{"formula": "Y4Fe3B6 (001) surface", "sg": "C2/m", "case": "half a plane of Fe termination above 2 Y", "xc": "r2SCAN", "on-site magnetic moment μ of the outermost Fe atoms [Bohr magnetons]": 2.99}
{"formula": "NaLa2OsO6", "sg": "P21/c", "case": "(010) surface, ending in O over O", "xc": "r2SCAN", "on-site magnetic moment μ of the outermost Os atoms [Bohr magnetons]": 1.21}
{"formula": "Rb2CuBr2Cl2", "sg": "Cmce", "case": "(001) surface, ending in Cl over Rb2CuBr2", "xc": "r2SCAN+rVV10", "on-site magnetic moment μ of the outermost Cu atoms [Bohr magnetons]": 0.55}
{"formula": "CuMg5O6 (021) surface", "sg": "C2/m", "case": "half a plane of O termination above half a plane of Cu, half a plane of O and Mg", "xc": "r2SCAN", "on-site magnetic moment μ of the outermost Cu atoms [Bohr magnetons]": 0.55}
{"formula": "MnNbF6 (101) surface", "sg": "P-1", "case": "F termination above 2 F", "xc": "r2SCAN+U", "on-site magnetic moment μ of the outermost Nb atoms [Bohr magnetons]": 0.43, "on-site magnetic moment μ of the outermost Mn atoms [Bohr magnetons]": 4.18}
{"formula": "La3BeVS7 (10-10) surface", "sg": "P63", "case": "La termination above S, S and BeS", "xc": "r2SCAN", "on-site magnetic moment μ of the outermost V atoms [Bohr magnetons]": 1.68}
{"formula": "BaCrF5", "sg": "P212121", "case": "(010) surface, ending in F over 2 F", "xc": "r2SCAN+U", "on-site magnetic moment μ of the outermost Cr atoms [Bohr magnetons]": 2.33}
{"formula": "Ti2Co3Ga (10-10) surface", "sg": "P-3m1", "case": "TiCo2Ga termination above Ti2Co2", "xc": "r2SCAN", "on-site magnetic moment μ of the outermost Co atoms [Bohr magnetons]": 1.43, "on-site magnetic moment μ of the outermost Ti atoms [Bohr magnetons]": 0.46}
{"formula": "MnB4 (100) surface", "sg": "Pnnm", "case": "half a plane of Mn termination above B", "xc": "r2SCAN", "on-site magnetic moment μ of the outermost Mn atoms [Bohr magnetons]": 3.05}
{"formula": "PaCl4 (100) surface", "sg": "I41/amd", "case": "Cl termination above PaCl2", "xc": "r2SCAN+rVV10", "on-site magnetic moment μ of the outermost Pa atoms [Bohr magnetons]": 0.87}
{"formula": "RbMnP2O7 (100) surface", "sg": "P21/c", "case": "O termination above PO and 2 O", "xc": "r2SCAN+U", "on-site magnetic moment μ of the outermost Mn atoms [Bohr magnetons]": 3.33}
{"formula": "cubic Laves phase ZrCo2 (110) surface", "case": "half a plane of Co termination above ZrCo", "xc": "r2SCAN", "on-site magnetic moment μ of the outermost Co atoms [Bohr magnetons]": 1.77, "on-site magnetic moment μ of the outermost Zr atoms [Bohr magnetons]": 0.36}
{"formula": "V3Te4 (20-1) surface", "sg": "C2/m", "case": "Te termination above VTe", "xc": "r2SCAN", "on-site magnetic moment μ of the outermost V atoms [Bohr magnetons]": 2.09}
{"formula": "Gd3CuO6 (1-10) surface", "sg": "P-1", "case": "O termination above O and O", "xc": "r2SCAN", "on-site magnetic moment μ of the outermost Gd atoms [Bohr magnetons]": 6.83}
{"formula": "CoPd2Pt (100) surface", "sg": "P4mm", "case": "half a plane of PdPt termination above CoPd", "xc": "r2SCAN", "on-site magnetic moment μ of the outermost Pt atoms [Bohr magnetons]": 0.36, "on-site magnetic moment μ of the outermost Pd atoms [Bohr magnetons]": 0.34, "on-site magnetic moment μ of the outermost Co atoms [Bohr magnetons]": 2.28}
{"formula": "MoO(SO4)", "sg": "P-1", "case": "(100) surface plane, S termination above O", "xc": "r2SCAN+U", "on-site magnetic moment μ of the outermost Mo atoms [Bohr magnetons]": 0.49}
{"formula": "FeNF2 (40-1) surface", "sg": "C2/m", "case": "F termination above Fe", "xc": "r2SCAN+U+rVV10", "on-site magnetic moment μ of the outermost Fe atoms [Bohr magnetons]": 3.42}
{"formula": "HfV2Ga4 (101) surface", "sg": "I4/mmm", "case": "2 Ga termination above V", "xc": "r2SCAN", "on-site magnetic moment μ of the outermost V atoms [Bohr magnetons]": 1.81}
{"formula": "orthorhombic Fe2Mo3O12 (100) surface", "case": "O termination above O and MoO", "xc": "r2SCAN+U", "on-site magnetic moment μ of the outermost Fe atoms [Bohr magnetons]": 3.91}
{"formula": "K2Fe(SO4)F3 (100) surface", "sg": "Pbcn", "case": "K termination above F", "xc": "r2SCAN+U", "on-site magnetic moment μ of the outermost Fe atoms [Bohr magnetons]": 3.98}
{"formula": "Mn(SO4)2 (100) surface", "sg": "C2/m", "case": "O termination above S, O and 2 O", "xc": "r2SCAN+U+rVV10", "on-site magnetic moment μ of the outermost Mn atoms [Bohr magnetons]": 2.74}
{"formula": "BaMnBiF (100) surface", "sg": "P4/nmm", "case": "BaMnBiF termination above BaMnBiF", "xc": "r2SCAN+rVV10", "on-site magnetic moment μ of the outermost Mn atoms [Bohr magnetons]": 4.26}
{"formula": "monoclinic MnSb2S4", "sg": "C2/m", "case": "(10-2) surface, ending in Sb over S, S, S and S", "xc": "r2SCAN+rVV10", "on-site magnetic moment μ of the outermost Mn atoms [Bohr magnetons]": 4.29}
{"formula": "ferrotapiolite (FeTa2O6)", "case": "(110) surface plane, 2 O termination above O", "xc": "r2SCAN+U", "on-site magnetic moment μ of the outermost Fe atoms [Bohr magnetons]": 3.36}
{"formula": "double perovskite La2ZnIrO6 (010) surface", "case": "2 O termination above La", "xc": "r2SCAN", "on-site magnetic moment μ of the outermost Ir atoms [Bohr magnetons]": 0.43}
{"formula": "BaMgMnF7 (10-3) surface", "sg": "P21/c", "case": "half a plane of BaMgMnF7 termination above BaMgMnF7 and BaMgMnF7", "xc": "r2SCAN+U", "on-site magnetic moment μ of the outermost Mn atoms [Bohr magnetons]": 3.18}
{"formula": "MnIn2Zr2S6 (10-1) surface", "sg": "C2/m", "case": "3 S termination above MnIn2Zr2", "xc": "r2SCAN", "on-site magnetic moment μ of the outermost Mn atoms [Bohr magnetons]": 4.27}
{"formula": "Fe10O11 (100) surface", "sg": "P-1", "case": "O termination above Fe and FeO", "xc": "r2SCAN+U", "on-site magnetic moment μ of the outermost Fe atoms [Bohr magnetons]": 3.20}
{"formula": "BaMn2O(PO4)2 (10-1) surface", "sg": "C2", "case": "O termination above O and O", "xc": "r2SCAN+U", "on-site magnetic moment μ of the outermost Mn atoms [Bohr magnetons]": 3.33}
{"formula": "Al2IrO6", "sg": "P42/mnm", "case": "(100) surface, ending in 3 O over Al2Ir", "xc": "r2SCAN", "on-site magnetic moment μ of the outermost Ir atoms [Bohr magnetons]": 0.93}
{"formula": "C12H14N2NiO4", "sg": "C2/c", "case": "(10-1) surface, ending in half a plane of H over 0.5 H (out of C2H), half a plane of H, half a plane of N, half a plane of C, half a plane of CH, half a plane of H, half a plane of H, H, H, half a plane of CH, half a plane of C, half a plane of N, half a plane of H, C2H0.5 (out of C2H), O, half a plane of H and O", "xc": "r2SCAN+rVV10", "on-site magnetic moment μ of the outermost Ni atoms [Bohr magnetons]": 1.59}
{"formula": "LaNiO3 (100) surface", "sg": "Pnma", "case": "O termination above LaNiO", "xc": "r2SCAN", "on-site magnetic moment μ of the outermost Ni atoms [Bohr magnetons]": 0.84}